Calculated properties

Task: estimate the r2SCAN meta-GGA result for a Ga atom (bonded to 5 O; 3.76 Å from the defect) at an O vacancy holding one H (charge +1; as H on metal; the missing O was bonded to 1 Ga and 3 Zn; nearest metals Ga at 1.9 Å, Zn at 2.1 Å, Zn at 2.7 Å, Zn at 3.3 Å and Zn at 3.4 Å) in amorphous InGaZnO4 with a low mass density of 5.53 g cm⁻³ (remark: not checked against measurements; a learned potential made the glass; without the cell's charged background, about 0.2 eV higher per unit of positive charge; with the core hole its sign may differ).
Answer: initial-state contribution to the Ga 1s binding energy shift from the average over Ga atoms in the defect-free film -0.45 eV and Ga 1s BE shift (initial state only, same atom, defective minus pristine) -0.10 eV